{"formula": "calcium niobium oxide (Ca₉Nb₂O₉)", "sg": "No. 139", "xc": "r2SCAN", "bulk modulus [GPa]": 119}
{"formula": "manganous ferrocyanide (Mn₂Fe(CN)₆)", "sg": "No. 162", "xc": "r2SCAN", "bulk modulus [GPa]": 72}
{"formula": "Sc₃SiB₆", "sg": "No. 74", "xc": "r2SCAN", "bulk modulus [GPa]": 177}
{"formula": "calcium magnesium molybdenum oxide (Ca₂MgMoO₆)", "sg": "No. 14", "xc": "r2SCAN", "bulk modulus [GPa]": 149}
{"formula": "nickel arsenide (Ni₉As₈)", "sg": "No. 225", "xc": "r²SCAN+rVV10", "bulk modulus [GPa]": 123}
{"formula": "copper vanadium oxide (Cu₁₅V₉O₃₂)", "sg": "No. 12", "xc": "r2SCAN", "bulk modulus [GPa]": 101}
{"formula": "sodium aluminum vanadium oxide (Na₃Al₂V₃O₁₂)", "sg": "No. 230", "xc": "r2SCAN", "bulk modulus [GPa]": 109}
{"formula": "intermetallic LaY₂Pt₉", "sg": "No. 166", "xc": "r2SCAN", "bulk modulus [GPa]": 185}
{"formula": "intermetallic Ta₄PtZn₂", "sg": "No. 65", "xc": "r2SCAN", "bulk modulus [GPa]": 210}
{"formula": "lithium strontium lead oxide (Li₆Sr₂PbO₆)", "sg": "No. 148", "xc": "PBEsol", "bulk modulus [GPa]": 84}
{"formula": "Y4Ni2GaGe4", "sg": "C2/m", "xc": "r2SCAN", "bulk modulus [GPa]": 96}
{"formula": "sodium ruthenium oxide (NaRuO₃)", "sg": "No. 62", "xc": "r2SCAN", "bulk modulus [GPa]": 160}